Crystal; Case; Theory; Remark; E_seg relative to a substitutional site in bulk Al3Sc (negative if bound) [eV]
Sc-site Cu at the [001] symmetric tilt Σ5 (310) boundary in the L1₂ intermetallic Al3Sc; one Sc atom replaced by solute per 1.06 nm² of GB, 1.3 Å from the boundary plane; r²SCAN; not checked against measurements; -0.79